At the r2SCAN+rVV10 on rev-vdW-DF2 geometries level, an ordered monolayer of the alkyne C12H5F17 (Si-H* + R-C≡CH → Si-CH=CHR*, R = 1H,1H,2H,2H-perfluorodecyl) on H-terminated Si(100)-(2×1) (one H per dimer atom) (3.38 × 10¹⁴ molecules/cm², 2 per cell) (remark: not checked against measurements) shows a per-molecule reaction energy ΔEr (from the uncoated surface and gaseous reactant, ΔEr < 0 favorable) of -2.95 eV.
At the ωB97M-V//ωB97X-D3(BJ) level, gaseous AuBr2 (name: gold dibromide) shows a proportion of Br 4p character in the vertically ionised molecular orbital of 86 %, a proportion of Au 5d character in the vertically ionised molecular orbital of 13 % and a root-mean-square radius of the orbital emptied on vertical ionisation of 2.5 Å.
According to rev-vdW-DF2, 1L-InSe on polar 1L-Al2Te3 (α-In2Se3 type) (1×1 on 1×1 supercell, polar layer strained to match, polarization pointing away from InSe, which sits on the sixfold-coordinated side) (remark: not checked against measurements) has a ΔEC (InSe − polar layer) of 0.200 eV and an E_CBM(InSe) − E_vac(below the polar layer) of -3.308 eV.
According to HSE06 ΔSCF on r2SCAN+rVV10 geometries, an In atom (bonded to 3 Cl, and to 2 O of the surface) of intact adsorbed InCl3 on bare amorphous InGaZnO4 (coverage 0.86 per nm²) (remark: not checked against measurements; one small patch, and a learned potential made the glass) has a ΔBE(In 3d5/2) vs. gas-phase InCl3 (reference In bonded to 3 Cl) of -2.05 eV.
According to r2SCAN+rVV10, barium-doped tetragonal Hf0.5Zr0.5O2 (space group P42/nmc) with Ba on 3.12% of its cation sites and compensating vacancies on 1.56% of its O sites (unstressed, disorder represented by a single Zr16Hf15BaO63 quasirandom cell) (remark: the tetragonal cell is distorted, and is tetragonal only on average) has an effective coordination number of oxygen of 3.4 and a mean bond length at O sites of 2.149 Å.
At the DFT-r2SCAN level, B replacing Si at the (113) twin boundary in C54-phase TiSi2 (substituted atom: Si, distance to boundary plane: 1.7 Å, area per solute: 0.72 nm², axis convention: a < b < c) (remark: not checked against measurements) shows an E_seg vs. substitutional solute in bulk TiSi2 (E_seg < 0: segregation favored) of -0.60 eV.
At the HSE06 ΔSCF level, an O atom (bonded to 3 Al at 1.75 to 1.88 Å; 4.2 Å from the defect's centre; 5.3 Å into the amorphous Al2O3 from the interface) at interstitial H (charge +1; 5.1 Å into the amorphous Al2O3 from the interface) in a stack of amorphous Al2O3 on an amorphous SiO2 substrate (remark: atoms' shifts narrowly missed their lab check; one small model of the interface; includes a wider rearrangement of the stack) shows an oxygen 1s binding energy minus its average over the interior of the amorphous Al2O3 lacking the defect of 0.97 eV.
According to rev-vdW-DF2, SiHCl2 adsorbed on Si-terminated tetragonal MoSi2(112) (remark: some starts fell apart, so it may be short-lived) has a shortest Si-Si bond length at the adsorbate/surface interface of 2.34 Å, a Cl–Si bond length in the adsorbate of 2.08 Å and a Si–H bond length in the adsorbate of 1.49 Å.
According to harmonic transition-state theory on RPBE//rev-vdW-DF2, the reaction C2H4* + O* → CH2CH* + OH* on Rh(211) has a lg(kf/s⁻¹) at 200 °C, site-normalised, unit coverages of -2.9, a lg(kf/s⁻¹) at 300 °C, site-normalised, unit coverages of -0.2, a lg(kf/s⁻¹) at 400 °C, site-normalised, unit coverages of 1.6 and a log10 of the backward rate constant in site⁻¹ s⁻¹ at 300 °C and unit coverages of -1.1.
At the r2SCAN+rVV10 level, Ni_4 on α-cristobalite SiO2(101) with 4.9 F/nm² (lowest-energy 3D or upright configuration) shows a minimum intra-cluster Ni-Ni bond length of 2.22 Å, a shortest distance to a surface O atom of 1.91 Å, a sum of the Bader charges of the cluster atoms of 0.66 e, a total Hirshfeld spin moment of the cluster of 2.1 μB and a cluster adhesion energy referenced to the unrelaxed gas-phase cluster in its supported shape (positive means bound) of 1.62 eV.
At the ωB97M-V/C-PCM//B3LYP-D4 with no outer waters level, the anation of [Ga(H2O)6]³⁺ by H2PO4⁻ in aqueous medium to yield [Ga(H2PO4)(H2O)5]²⁺ and H2O (ligand, in any protonation state: phosphate) (remark: the same calculation in ωB97M-V/SMD missed its lab check) shows a log K for binding at 25 °C of 19.2.
According to r2SCAN on HSE06 geometries, the point defect W_i in 4H-carborundum [P63mc, no. 186] (4H polytype, charge +3, spin 1/2, about Cs symmetry, nucleus: C with 4 Si at 1.77 to 1.90 Å, 4.09 Å from the atom with the most spin, mean of 2 alike) (remark: in a test radical the isotropic part was over 25% off the all-electron value) has an A_iso(¹³C) of 10.1 MHz and an axial component b of the carbon-13 hyperfine tensor (A∥ = a + 2b) of 1.74 MHz.